We ran MACE-MPA-0 (machine-learned potential) on SiGe3 [P3m1] (-1.5% biaxial strain in the (0001) plane) and found that its strain energy per atom is 5.695 meV atom⁻¹ and its average in-plane stress (tensile positive) is -2.760 GPa. We ran GFN1-xTB (tight binding) on monoclinic Si₁₁C [Pm] ((001) plane strained biaxially by +1%, remaining dimensions unchanged) and found that its strain energy per atom is 2.247 meV atom⁻¹ and its average in-plane stress (tensile positive) is 1.891 GPa. We ran DFT (r2SCAN) on InGa4AlSb6 [Cm] (+3% biaxial strain in the (001) plane, other dimensions held) (remark: doubtful) and found that its strain energy per atom is 18.81 meV atom⁻¹. When Mg4CdZnO6 [P-3m1] (+1% uniaxial strain along [11-20]) is calculated with SevenNet-0 (machine-learned potential), the strain energy per atom is 0.608 meV atom⁻¹ and the uniaxial stress (+ tensile, − compressive) is 1.877 GPa. We ran PET-OMat-S (machine-learned potential) on trigonal TiMo₂N₃ [P3̄m1] (+2.25% shear, axes [0001] and [112̄0]) and found that its strain energy per atom is 3.717 meV atom⁻¹ and its shear stress is 5.264 GPa. We ran MACE-MPA-0 (machine-learned potential) on tetragonal Co₂NiSi₆ [I4/mmm] (ε_[100] = +1%, uniaxial) and found that its strain energy per atom is 0.774 meV atom⁻¹ and its uniaxial stress (+ tensile, − compressive) is 1.898 GPa. When orthorhombic TiHf₂O₆ [C222] (+2.4% shear, axes [100] and [010]) is calculated with HSEsol (remark: doubtful: it includes the strain energy of another functional's geometry), the strain energy per atom is 0.770 meV atom⁻¹. When tetragonal CsSnClIBr [P4/mmm] (uniaxial [100] strain of +2.4%, laterally clamped) is calculated with PET-OMAD-S (machine-learned potential), the strain energy per atom is 3.022 meV atom⁻¹ and the uniaxial stress (+ tensile, − compressive) is 0.990 GPa. We ran rev-vdW-DF2 on trigonal WMo₃S₄Te₄ [P3m1] (uniaxial [112̄0] strain of -2.25%, laterally clamped) and found that its strain energy per atom is 6.649 meV atom⁻¹ and its uniaxial stress (+ tensile, − compressive) is -4.304 GPa. When low quartz (SiO₂) (uniaxial [0001] strain of -3.6%, laterally clamped) is calculated with non-SCC DFTB (tight binding), the strain energy per atom is 3.606 meV atom⁻¹ and the uniaxial stress (+ tensile, − compressive) is -2.686 GPa. When orthorhombic Cd₃SeTe₂ [Imm2] (+2.25% (001) biaxial strain) is calculated with PET-OMat-S+D3(BJ) (machine-learned potential), the strain energy per atom is 3.663 meV atom⁻¹ and the average in-plane stress (tensile positive) is 0.784 GPa. We ran DFT (LDA) on orthorhombic SnGeSi₄ [Imm2] ((001) plane strained biaxially by -2.25%, remaining dimensions unchanged) and found that its strain energy per atom is 13.98 meV atom⁻¹ and its average in-plane stress (tensile positive) is -4.695 GPa. When monoclinic HfZrTi₂Si₈ [Cm] (+1% (001) biaxial strain) is calculated with PET-OMAD-S (machine-learned potential), the strain energy per atom is 2.607 meV atom⁻¹ and the average in-plane stress (tensile positive) is 2.789 GPa. We ran DFT-PBEsol on hexagonal LaRh₃Ga₂ [P6/mmm] (+1% (0001) biaxial strain) (remark: doubtful) and found that its strain energy per atom is 2.023 meV atom⁻¹. When orthorhombic CoB [Pnma] (ε_[100] = -1.2%, uniaxial) is calculated with DFT (LDA), the strain energy per atom is 1.088 meV atom⁻¹ and the uniaxial stress (+ tensile, − compressive) is -4.074 GPa. We ran GFN1-xTB (tight binding) on 3C-SiC [F-43m] (+1% uniaxial strain along [001]) and found that its strain energy per atom is 0.864 meV atom⁻¹ and its uniaxial stress (+ tensile, − compressive) is 2.464 GPa. When rhombohedral Ge₃SiO₈ [R3̄] ((101̄0) plane strained biaxially by -3%, remaining dimensions unchanged) is calculated with rigid-ion Morse (force field), the strain energy per atom is 37.28 meV atom⁻¹ and the average in-plane stress (tensile positive) is -24.83 GPa. We ran DFT (r2SCAN) on orthorhombic Si₅C₃Ge₂ [Imm2] ((001) plane strained biaxially by +3%, remaining dimensions unchanged) (remark: doubtful) and found that its strain energy per atom is 21.86 meV atom⁻¹. We ran DFT-PBE on rhombohedral Na₂ClBr [R3̄m] (+2% (101̄0) biaxial strain) and found that its strain energy per atom is 1.900 meV atom⁻¹ and its average in-plane stress (tensile positive) is 0.763 GPa. When tetragonal CoNiSi₄ [P4/mmm] (-4.5% (001) biaxial strain) is calculated with GFN1-xTB (tight binding), the strain energy per atom is 11.69 meV atom⁻¹ and the average in-plane stress (tensile positive) is -2.059 GPa. We ran DFT-PBEsol on MgZn4O5 [P3m1] (-0.5% biaxial strain in the (0001) plane) and found that its strain energy per atom is 0.475 meV atom⁻¹ and its average in-plane stress (tensile positive) is -1.058 GPa. When a nanosheet of BiSbSe₂Te (in-plane strain: +3%, biaxial) is calculated with DFT-PBEsol, the strain energy per atom is 12.85 meV atom⁻¹ and the mean in-plane stress (σ_xx + σ_yy)/2 (negative in compression) is 2.201 N/m. When Sr2ZrSnO6 [P4/m] (-1% biaxial strain in the (001) plane) is calculated with MACE-MPA-0+D3(BJ) (machine-learned potential), the strain energy per atom is 2.400 meV atom⁻¹ and the average in-plane stress (tensile positive) is -2.843 GPa. We ran PET-OMAD-S (machine-learned potential) on orthorhombic In₄GaSb₅ [Imm2] (uniaxial [001] strain of +2.4%, laterally clamped) and found that its strain energy per atom is 3.580 meV atom⁻¹ and its uniaxial stress (+ tensile, − compressive) is 1.437 GPa. We ran PBE+D3(BJ) on monoclinic Ga₈Se₅S₃ [Cm] (-2.4% (100) biaxial strain) and found that its strain energy per atom is 11.12 meV atom⁻¹ and its average in-plane stress (tensile positive) is -3.131 GPa. When orthorhombic Cd₈SSeTe₆ [Pmm2] (+0.5% (100) biaxial strain) is calculated with PET-OMAD-S (machine-learned potential), the strain energy per atom is 0.313 meV atom⁻¹ and the average in-plane stress (tensile positive) is 0.327 GPa. When monoclinic Al₇Ga₂P₃As₆ [Cm] (uniaxial [100] strain of -4.5%, laterally clamped) is calculated with PET-OMAD-S (machine-learned potential), the strain energy per atom is 19.08 meV atom⁻¹ and the uniaxial stress (+ tensile, − compressive) is -6.305 GPa. When orthorhombic Ti₃W₄ [Fmmm] (uniaxial [001] strain of +1.6%, laterally clamped) is calculated with PET-MAD-S 1.6 (machine-learned potential), the strain energy per atom is 3.297 meV atom⁻¹ and the uniaxial stress (+ tensile, − compressive) is 3.980 GPa. We ran PET-OMat-S (machine-learned potential) on hexagonal close-packed Ag (-3% (0001) biaxial strain) and found that its strain energy per atom is 15.84 meV atom⁻¹ and its average in-plane stress (tensile positive) is -5.363 GPa. When hexagonal CrNiAs [P6̄2m] (-1.2% (0001) biaxial strain) is calculated with MACE-MPA-0 (machine-learned potential), the strain energy per atom is 2.611 meV atom⁻¹ and the average in-plane stress (tensile positive) is -2.676 GPa. When trigonal Co₆Pd [P3̄m1] (+0.75% (0001) biaxial strain) is calculated with MEAM (force field), the strain energy per atom is 1.490 meV atom⁻¹ and the average in-plane stress (tensile positive) is 2.675 GPa. We ran DFT (r2SCAN) on a nanosheet of Sn₂PtS₄Se₂ (in-plane strain: -1.6%, biaxial) and found that its strain energy per atom is 6.393 meV atom⁻¹ and its mean in-plane stress (σ_xx + σ_yy)/2 (negative in compression) is -1.698 N/m.